Within HSE, a near-interfacial dangling bond on a C atom that replaces a top-layer Si and bonds to three other C atoms in SiO2-covered polar-face 4H-SiC (model 4) (1.1 Å into the 4H-SiC from interface 1, the Si face, (0001), of 4H-SiC against SiO2) (remark: one site in one model; this method failed its lab check) is found to have a trap energy ET − EV for the +1/0 transition, with EV of 4H-SiC of 1.48 eV.